First-principles data

According to PET-OMAD-S (machine-learned potential), a 2D form of InGaSTe has an average in-plane Young's modulus of the sheet of 51.55 N/m.

According to r2SCAN meta-GGA, a 2D form of Al2TeS has an average in-plane Young's modulus of the sheet of 72.56 N/m.

According to DFT (PBEsol), a 2D form of In3GaSe4 has an average in-plane Young's modulus of the sheet of 53.59 N/m and a mixing energy relative to isostructural InSe and GaSe sheets of 13.09 meV per atom.

At the PET-OMAD-S (machine-learned potential) level, a 2D form of Ga4Te2SeS shows an average in-plane Young's modulus of the sheet of 59.74 N/m.

At the DFT (PBE) level, a sheet of ZrTaSe4 shows an average in-plane Young's modulus of the sheet of 70.49 N/m.

According to CHGNet 0.3.0 (machine-learned potential), a 2D form of Ga2TeSe has an average in-plane Young's modulus of the sheet of 16.67 N/m.

At the PET-OMat-S (machine-learned potential) level, a 2D form of BN (boron nitride) shows an average in-plane Young's modulus of the sheet of 270.9 N/m.

According to DFT (PBE), a 2D form of B3P2N has an average in-plane Young's modulus of the sheet of 164.3 N/m.

At the PET-MAD-S 1.6+D3(BJ) (machine-learned potential) level, a 2D form of SnSSe shows an average in-plane Young's modulus of the sheet of 62.99 N/m.

At the MACE-MPA-0 (machine-learned potential) level, a 2D form of FeCl3 (iron(III) chloride) (remark: not the ground state) shows an average in-plane Young's modulus of the sheet of 5.88 N/m.

At the r2SCAN meta-GGA level, a 2D form of PbSnS2 shows an average in-plane Young's modulus of the sheet of 49.85 N/m.

At the DFT (PBE) level, a 2D form of PbSnSe2 shows an average in-plane Young's modulus of the sheet of 47.86 N/m.

At the optB88-vdW level, a sheet of ZnAlGaP2I2 shows an average in-plane Young's modulus of the sheet of 19.88 N/m and a mixing energy relative to isostructural ZnAl2P2I2 and ZnGa2P2I2 sheets of -5.103 meV per atom.

At the r2SCAN meta-GGA level, a sheet of InGaSe2 shows an average in-plane Young's modulus of the sheet of 62.76 N/m and a mixing energy relative to isostructural InSe and GaSe sheets of 14.26 meV per atom.

At the DFT (PBE) level, a 2D form of W3Te2Se4 shows an average in-plane Young's modulus of the sheet of 104.3 N/m.

At the DFT (PBEsol) level, a 2D form of Al2Ga2TeSeS2 shows an average in-plane Young's modulus of the sheet of 69.00 N/m and a mixing energy relative to isostructural Ga4TeSeS2 and Al4TeSeS2 sheets of -20.18 meV per atom.

According to PET-OMAD-S (machine-learned potential), a 2D form of Ga6TeS2Se3 has an average in-plane Young's modulus of the sheet of 65.94 N/m.

According to DFT (PBE), a 2D form of SbI3 (antimony triiodide) has an average in-plane Young's modulus of the sheet of 10.71 N/m.

According to SevenNet-l3i5 (machine-learned potential), a 2D form of CrCl3 (chromium trichloride) has an average in-plane Young's modulus of the sheet of 35.51 N/m.

At the DFT (PBE) level, a 2D form of Hf2TeSe3 (remark: doubtful: differences from other cells or methods may come from unequal k-meshes, smearings or other settings) shows an average in-plane Young's modulus of the sheet of 57.23 N/m.

At the PET-OMAD-S (machine-learned potential) level, a 2D form of Cd2PbBr6 shows an average in-plane Young's modulus of the sheet of 19.70 N/m.

According to DFT (PBE), a 2D form of Al5GaSe6 has an average in-plane Young's modulus of the sheet of 67.40 N/m.

At the r2SCAN+D3(BJ) level, a 2D form of HfSnSeS3 shows an average in-plane Young's modulus of the sheet of 68.15 N/m.

At the PET-OMAD-S (machine-learned potential) level, a 2D form of AlBN2 shows an average in-plane Young's modulus of the sheet of 143.7 N/m.

At the Stillinger-Weber (force field) level, a 2D form of WSe2 (tungsten diselenide) shows an average in-plane Young's modulus of the sheet of 125.8 N/m.

At the DFT (PBE) level, a 2D form of HfS2 (hafnium disulphide) shows an average in-plane Young's modulus of the sheet of 84.36 N/m.

At the SevenNet-l3i5 (machine-learned potential) level, a sheet of Hf2ZrSeS5 shows an average in-plane Young's modulus of the sheet of 62.66 N/m.

According to PET-MAD-S 1.6 (machine-learned potential), a 2D form of B2PN has an average in-plane Young's modulus of the sheet of 187.8 N/m.

At the PET-MAD-S 1.6 (machine-learned potential) level, a 2D form of GeC (germanium carbide) shows an average in-plane Young's modulus of the sheet of 144.0 N/m.

According to DFT (PBEsol), a 2D form of SnGe3C4 has an average in-plane Young's modulus of the sheet of 128.9 N/m.

At the PET-OMAD-S+D3(BJ) (machine-learned potential) level, a 2D form of AlB3P4 shows an average in-plane Young's modulus of the sheet of 98.90 N/m.

At the PET-OMat-S+D3(BJ) (machine-learned potential) level, a 2D form of In2GaAl3Te6 shows an average in-plane Young's modulus of the sheet of 49.35 N/m.